## Li2H4O2BrI [Pmm2]
r2SCAN+D3(BJ)-ATM results
static k value: 12

## PbMgZn2Se2Te2 [Cm]
DFT (r2SCAN) results
static k value: 20

## BeHgZnS3 [Imm2], +1.5% biaxial strain in the (100) plane, other dimensions held
DFT-PBEsol results
remark: doubtful
static k value: 14

## CaZr2TeO8 [Cmmm]
DFT-PBEsol results
static k value: 19